First-principles data

compound  space group  theory  CBM effective mass [m0]
Tl$_2$CdBr$_3$F  Immm  r2SCAN+rVV10  0.45
AcNpN3  R-3c  r2SCAN  0.89